LiSbO3 in R-3c, (11-20) surface, 5.2 Å thin film by DFT (r2SCAN) => ionization potential 7.40 eV
monoclinic LaTaO4, Sc on the Ta site, on 1 of 4 sublattice sites by DFT (LDA) (remark: doubtful: it includes the strain energy of another functional's geometry) => ΔE_sub 4.26 eV
BaRuO4F in C2/m by LC-ωPBE => largest single-site spin moment (m_max) 0.444 Bohr magnetons
NbNi4P2 in P42/mnm by DFT (r2SCAN) => formation energy from the elements -0.66 eV per atom
MnGaSi in I4/mmm, (101) surface, 8.7 Å film by DFT (r2SCAN) (remark: doubtful) => mean nearest-neighbor separation 2.395 Å, vertical distance between the film's topmost and bottommost nuclei 8.270 Å, shortest interatomic distance 2.327 Å
In2Al2N3P in Pm by DFT (r2SCAN) => length of lattice vector a 5.589 Å, b 3.430 Å, lattice parameter c 12.30 Å
Mn2Ir2Ni5 in C2/m by DFT (r2SCAN) => average volume per atom 12.1 Å^3/atom
double perovskite Ca2FeSbO6, neutral He interstitial, supercell size: 40 atoms by DFT-PBEsol (remark: not the ground state) => calculated E_gap (HOMO-LUMO) 0.376 eV
Zn2NBr in Pna21, (100) surface, 12.4 Å thin film by HISS+SOC => ionization potential 6.73 eV
Mn4VFeAl2 in P4/mmm by vdW-DF-cx (remark: doubtful) => net spin moment 0.63 μ_B/atom
Ga4SiGeSe2 in I-4 by M06-SX => calculated band gap 1.73 eV
Hf4ZrSTe9 in Cm, 2D sheet, number of layers: 2 by DFT (LDA) => DOS near EF (about ±0.2 eV) 0.210 states/eV per atom
cinnabar CdTe in P3121, Se on the Te site, on 1 of 12 sublattice sites by DFT (r2SCAN) => ΔE_sub -0.29 eV
AsP5 in Cm, sheet, 3 layers by r²SCAN+rVV10 => calculated minimum vertical band gap 0.607 eV
CsZn2BO3Cl2 in R32, N on the O site, on 1 of 12 sublattice sites by hybrid DFT (HSE06) (remark: doubtful) => calculated maximum bandgap in the neighbourhood of the Fermi energy 3.088 eV
thortveitite-type In2Si2O7, Li on the In site, on 1 of 6 sublattice sites by DFT (r2SCAN) => net spin magnetic moment per cell 2 Bohr magnetons, largest single-site spin moment (m_max) 0.309 Bohr magnetons